breithauptite (NiSb) [P63/mmc], (11-20) surface, 3.9 Å film by GGA-PBE => surface energy 0.8 J/m²
TiNbGeSi3 [C2], (100) surface, 8.4 Å film by r²SCAN => work function 4.3 eV